* freestanding ZrO2 membrane with (010) faces and 6 cation layers, derived from the antipolar orthorhombic Pbca polymorph, indexed on a 10.1 × 5.3 × 5.1 Å cell, at -3% biaxial strain, bare: one-shot HSE06 on r²SCAN+rVV10 orbitals and geometries (remark: this method missed its lab check; the k-mesh can miss a band edge) depth of the bulk valence band maximum below the average of the two surface vacuum levels 8.73 eV
* vacuum-separated Hf0.5Zr0.5O2 (101) slab containing 5 cation planes and constructed from the non-centrosymmetric orthorhombic structure (space group Pca2_1), polar axis c, Hf and Zr in alternate planes, bare: one-shot HSE06 on r²SCAN+rVV10 orbitals and geometries (remark: not checked against measurements; it may have no barrier to the lower form; only metastable; the k-mesh can miss a band edge) ionization potential E_vac − E_VBM at the positively polarized surface 6.37 eV, ionisation energy I of the surface with negative bound charge 7.39 eV, EA of the positively polarized surface 1.43 eV, electron affinity of the negative polar surface 2.45 eV, calculated band gap Eg (counting any surface states) 4.9 eV
* slab model of the monoclinic HfO2 (-101) surface (P21/c, free-standing, 8 cation layers), with 1 × (O added as a peroxide) on each face per 35 Å² cell: r²SCAN+rVV10 (remark: not checked against measurements; the k-mesh can miss a band edge) IP (average of both sides) 7.33 eV, electron affinity referenced to the mean vacuum level of the two surfaces 3.68 eV, calculated band gap Eg (counting any surface states) 3.6 eV